DFT results

We ran harmonic transition-state theory on r2SCAN+rVV10//rev-vdW-DF2 on the reaction Ir(Cp)* → Ir* + (Cp)* on Ir(100) (remark: the same calculation in rev-vdW-DF2 missed its lab check on barriers; DFT didn't follow the whole path) and found that its log₁₀ of the forward rate constant kf (s⁻¹) at 200 °C is -4.2, its log₁₀ of the forward rate constant kf (s⁻¹) at 300 °C is -1.5, its log₁₀ of the forward rate constant kf (s⁻¹) at 400 °C is 0.4 and its log10 of the backward rate constant in site⁻¹ s⁻¹ at 300 °C and unit coverages is -2.4.